First-principles data

r2SCAN+rVV10 predicts that the (13-3) facet of potassium titanium telluride (K$_5$Ti$_6$Te$_{12}$) (C2/m) has a surface energy γ of 0.30 J m-2.

DFT-r2SCAN predicts that zirconium germanide (ZrGe$_7$) (P2/c) has a total magnetic moment per atom of 0.00 μB/atom.

r2SCAN+rVV10 predicts that silver cadmium zinc sulfide (Ag$_{22}$Cd$_{14}$Zn$_8$S$_9$) (P-4m2) has a total magnetic moment per atom of 0.00 μB/atom.

PBEsol+DMFT at 600 K with a fixed double counting, paramagnetic predicts that Co$_5$La$_6$GeC$_5$ (Pmmm) (double counting: fixed, bands: pbesol, kelvin: 600) has a calculated paramagnetic-phase band gap from dynamical mean-field theory of 0.0 eV, an effective mass enhancement from dynamical mean-field theory of 2.32, a DMFT electronic specific heat coefficient per formula unit of 108.7 mJ/(mol K²), a maximum persistent local magnetic moment along one axis in the paramagnetic state (DMFT) of 0.91 Bohr magnetons and a largest DMFT instantaneous on-site magnetic moment (z component) of 1.59 Bohr magnetons.

r2SCAN+rVV10 gives magnesium aluminum selenide (MgAl$_2$Se$_4$) (P-42m) a heat of formation of -1.13 eV atom⁻¹.

r2SCAN+U predicts that BaCu2O3 (Pnma) has a heat of formation of -1.52 eV atom⁻¹.

r2SCAN+rVV10 predicts that Ba2Sr4PbSnO2 (Cmmm) has a heat of formation of -1.67 eV atom⁻¹.

DFT-r2SCAN gives Y4ZrSi (C2/m) a total magnetic moment per atom of 0.03 μB/atom.

DFT-r2SCAN predicts that the (130) facet of barium titanium sulfide (BaTiS$_3$) (Cmc2$_1$) has a surface energy γ of 0.42 J m-2.

DFT-r2SCAN gives indium titanium nitride (In$_{21}$Ti$_{19}$N$_{40}$) (P3) (treated as non-magnetic) a volume per atom of 13.0 Å³ per atom.

DFT-r2SCAN predicts that intermetallic Y$_3$Fe$_7$Os$_2$ (R-3m) has a heat of formation of -0.02 eV atom⁻¹.

r2SCAN+rVV10 gives cobalt titanium tungsten sulfide (CoTiW$_2$S$_6$) (Cmcm) a heat of formation of -0.89 eV atom⁻¹.

r2SCAN+U+rVV10 predicts that CaCu3O4 (Cmmm) has a shear modulus μ of 48 GPa and an elastic modulus of 127 GPa.

DFT-r2SCAN gives the (011) facet of zirconium tungsten nitride (ZrWN$_2$) (Pnma) a work function of 2.73 eV.

GW (G0W0 from r2SCAN) gives AlO$_4$N (P6$_1$) (start: r²SCAN) a calculated E$_g$ of 7.81 eV.

PBEsol+DMFT at 600 K predicts that orthorhombic LaTiO3 (Pnma) (double counting: following, bands: pbesol, kelvin: 600) has a fractional character of one magnetic ion type at the poorer band-gap edge from DMFT of 0.00 %.

DFT-r2SCAN predicts that Fe6PdCuAl8 (P4/mmm) has a total magnetic moment per atom of 0.01 μB/atom.

DFT-r2SCAN gives strontium lanthanum scandium arsenide (Sr$_3$LaScAs$_4$) (P2$_1$/m) a calculated smallest direct band-gap energy E$_g$,dir of 0.67 eV.

DFT-r2SCAN predicts that SnBa$_2$GeO$_6$ (Fm-3m) has a calculated smallest direct band-gap energy E$_g$,dir of 0.81 eV.

DFT-r2SCAN predicts that manganese hafnium nitride (MnHfN) (P2$_1$/m) has a maximum local magnetic moment of 3.21 Bohr magnetons, a μ_0M_s of 0.00 T, an abs(P(E$_F$)) of 0.00 % and a ferromagnetic stabilization energy relative to the lowest competing magnetic order of -12 meV per magnetic atom.

PBEsol+DMFT at 600 K with a fixed double counting, paramagnetic gives Ti3Cr3GaGe2 (P-62m) (double counting: fixed, bands: pbesol, kelvin: 600) a calculated paramagnetic-phase band gap from dynamical mean-field theory of 0.0 eV, an effective mass enhancement from dynamical mean-field theory of 2.76, a DMFT electronic specific heat coefficient per formula unit of 116.6 mJ/(mol K²), a long-time local moment from DMFT of 1.73 Bohr magnetons and an instantaneous local moment from dynamical mean-field theory of 2.65 Bohr magnetons.

DFT-r2SCAN gives Ti7CrAl24 (P4/mmm) a volumetric mass density of 3.46 g/cm3, an E$_{hull}$ (compound itself excluded from the hull) of 18 meV atom⁻¹, an E$_{coh}$ per atom of 4.22 eV atom⁻¹ and a N(E$_F$) of 0.40 per eV per atom.

r2SCAN+U gives CrRuO4 (I41md) a heat of formation of -1.70 eV atom⁻¹.

DFT-r2SCAN predicts that SrNbVO6 (P21/c) has a volumetric mass density of 4.25 g/cm3, an E$_{hull}$ (compound itself excluded from the hull) of 27 meV atom⁻¹ and an E$_{coh}$ per atom of 6.28 eV atom⁻¹.

r2SCAN+rVV10 gives BiGeNbSe6 (P1) a volumetric mass density of 5.63 g/cm3, an E$_{hull}$ (compound itself excluded from the hull) of 52 meV atom⁻¹ and an E$_{coh}$ per atom of 3.80 eV atom⁻¹.

DFT-r2SCAN predicts that LiSiPS (Pca2$_1$) has a heat of formation of -0.83 eV atom⁻¹.

DFT-r2SCAN predicts that CaFeNiP2 (I-4m2) has a maximum local magnetic moment of 2.18 Bohr magnetons, a μ_0M_s of 0.00 T, an abs(P(E$_F$)) of 0.00 % and a ferromagnetic stabilization energy relative to the lowest competing magnetic order of -78 meV per magnetic atom.

r2SCAN+rVV10 predicts that Sn$_2$PO$_4$ (P-3) has a total magnetic moment per atom of 0.00 μB/atom.

DFT-r2SCAN gives SnZnCuCrVMg (Cm) a volume per atom of 16.1 Å³ per atom.

DFT-r2SCAN gives aluminum iridium oxide (Al$_2$IrO$_5$) (P-1) a volume per atom of 9.7 Å³ per atom.

DFT-r2SCAN predicts that yttrium tungsten nitride (Y$_2$WN$_4$) (Pnma) (treated as non-magnetic) has a heat of formation of -1.50 eV atom⁻¹.

r2SCAN+rVV10 predicts that TlMoAsS (R3m) has a heat of formation of -0.43 eV atom⁻¹.